Simulation summary

SiHBr2* → SiHBr* + Br* on the Si-terminated (10-11) surface of hexagonal MoSi2 by optB88-vdW//rev-vdW-DF2 (remark: not checked against measurements; the surface itself rearranges; a bond is so stretched that an adsorbate may be little more than its pieces) → reaction energy (each species adsorbed separately) -0.59 eV
Ge(100)-(2×1), with one H on each dimer atom, etch step F2(g) → F (on a further Ge) + F (on the site's own Ge), with none of the surface's bonds parted, though Ge-Ge is stretched to 3.0 Å (the first reaction of F2 near the Ge-Ge back bond of (*Ge)2GeF2; once the site has reacted with 1 HF), 1.28 nm² cell by rev-vdW-DF2//r2SCAN+rVV10 (remark: not checked against measurements) → reaction energy (from the separated reactants to the product) -4.63 eV
the reaction SiFI3* → SiI3* + F* on Co/Si-terminated CoSi2(110) by rev-vdW-DF2 (remark: not checked against measurements) → reaction energy (each species adsorbed separately) -0.89 eV
loss of one O atom from adsorbed HCOO to the Rh(100) surface, leaving HCO* and O* by rev-vdW-DF2 (remark: not checked against measurements) → reaction energy (each species adsorbed separately) -0.02 eV
*CH2OH → *HCHO + *H on NiAl(100) (Al-terminated) by r2SCAN+rVV10//rev-vdW-DF2 (remark: not checked against measurements) → reaction energy (each species adsorbed separately) -0.92 eV
the reaction SiFI3* → SiFI2* + I* on Si/Ti-terminated C54-TiSi2(131) (axes a < b < c) by optB88-vdW//rev-vdW-DF2 (remark: not checked against measurements; an adsorbate has partly split; close to its periodic image, so may depend on the cell's size) → reaction energy (each species adsorbed separately) -1.39 eV
the reaction H2* + Cl* → HCl* + H* on Co/Si-terminated CoSi(100) precovered with 8.5 Cl per nm², 1.17 nm² cell by r2SCAN+rVV10//rev-vdW-DF2 (remark: not checked against measurements; the surface itself rearranges; the layer rearranges into a higher form than its reference, and a lower one may exist; the slab's lower magnetic state isn't used) → reaction energy (each species adsorbed separately) -0.51 eV
SiH* → H* + Si* on Pt(111) by RPBE//rev-vdW-DF2 (remark: not checked against measurements) → reaction energy (each species adsorbed separately) 0.08 eV
*SiHBr → *SiH + *Br on Mo5Si3(110) (Si-terminated) by rev-vdW-DF2 (remark: not checked against measurements) → reaction energy (each species adsorbed separately) -0.49 eV
reaction W(C6H6)2* + O* → W(C6H6)* + cyclo[CH(O)CHCHCHCHCH]* on W(110) by r2SCAN+rVV10//rev-vdW-DF2 (remark: this method puts whole depositions too far uphill; an adsorbate's ring lies on the surface, and has nearly left its metal) → reaction energy (each species adsorbed separately) -2.86 eV
H2* → 2 H* on Ir(211) with 2.2 nm⁻² of preadsorbed hexafluoroacetylacetonate, 1.82 nm² cell, hfac: hexafluoroacetylacetonate by rev-vdW-DF2 (remark: not checked against measurements; it may split as it lands) → reaction energy (each species adsorbed separately) -0.85 eV
β-Si3N4(0001) with a NH2 coverage of 6.0 nm⁻² and a NH coverage of 6.0 nm⁻², etch step (*N)2SiF2 + HF(g) + HF(g) → (*N)SiF3 + *NH + HF(g) (HF breaking the Si-N back bond, with a second HF as the proton's relay; once the site has reacted with 1 HF; the site also has a dative bond to *NH2), in-plane supercell area: 1.50 nm2 by RPBE//r2SCAN+rVV10 (remark: not checked against measurements; other bonds change too) → reaction energy (from the separated reactants to the separated products, at the best site found) -1.49 eV